Computed values

1. NpSr₂Na₃O₆ (space group No. 12): r²SCAN shifted to the HSE06 gap lowest photon energy with direct absorption coefficient α_dir ≥ 1 μm⁻¹ 3.28 eV, calculated onset–gap separation (E_onset − E_gap) 0.16 eV, lowest photon energy with direct absorption coefficient α_dir ≥ 10 μm⁻¹ 5.58 eV, coefficient of direct absorption for 589 nm light 0.00 per μm, maximum theoretical PV efficiency for a 0.5-micrometer-thick absorber (direct absorption only) 1.3 %
2. RuNaCs₂OF₅ (space group No. 107): r²SCAN shifted to the HSE06 gap lowest photon energy with direct absorption coefficient α_dir ≥ 1 μm⁻¹ 3.74 eV, calculated onset–gap separation (E_onset − E_gap) 0.39 eV, lowest photon energy with direct absorption coefficient α_dir ≥ 10 μm⁻¹ 5.65 eV, coefficient of direct absorption for 589 nm light 0.00 per μm, maximum theoretical PV efficiency for a 0.5-micrometer-thick absorber (direct absorption only) 0.4 %
3. PbSCNCl (space group No. 62): r²SCAN shifted to the HSE06 gap + spin-orbit coupling lowest photon energy with direct absorption coefficient α_dir ≥ 1 μm⁻¹ 3.46 eV, calculated onset–gap separation (E_onset − E_gap) 0.05 eV, lowest photon energy with direct absorption coefficient α_dir ≥ 10 μm⁻¹ 3.72 eV, coefficient of direct absorption for 589 nm light 0.00 per μm, maximum theoretical PV efficiency for a 0.5-micrometer-thick absorber (direct absorption only) 1.4 %
4. NaCO2Br (space group C2/m): r²SCAN shifted to the HSE06 gap lowest photon energy with direct absorption coefficient α_dir ≥ 1 μm⁻¹ 5.42 eV, calculated onset–gap separation (E_onset − E_gap) 0.12 eV, lowest photon energy with direct absorption coefficient α_dir ≥ 10 μm⁻¹ 6.39 eV, coefficient of direct absorption for 589 nm light 0.00 per μm, maximum theoretical PV efficiency for a 0.5-micrometer-thick absorber (direct absorption only) 0.0 %